{"formula": "α-Al2O3", "sg": "R-3c", "case": "vacancy of O, charge 0", "xc": "DFT (r2SCAN)", "remark": "such values missed their lab check, which had only other elements", "initial-state Al 2p binding-energy shift from the perfect crystal (mean over 2 atoms 1.8 Å from the defect's centre) [eV]": 0.03, "initial-state Al 2p binding-energy shift from the perfect crystal (mean over 2 atoms 2.0 Å from the defect's centre) [eV]": 0.01, "initial-state Al 2p binding-energy shift from the perfect crystal (mean over 2 atoms 4.2 Å from the defect's centre) [eV]": 0.07}
{"formula": "aluminum nitride", "case": "N_Al, q = +2", "xc": "DFT (r2SCAN)", "remark": "such values missed their lab check, which had only other elements", "initial-state Al 2p binding-energy shift from the perfect crystal (mean over 3 atoms 3.0 Å from the defect's centre) [eV]": 1.19, "initial-state Al 2p binding-energy shift from the perfect crystal (mean over 3 atoms 3.1 Å from the defect's centre, the lower in value of 2 sorts there) [eV]": 1.14, "initial-state Al 2p binding-energy shift from the perfect crystal (mean over 6 atoms 3.1 Å from the defect's centre, the higher in value of 2 sorts there) [eV]": 1.23}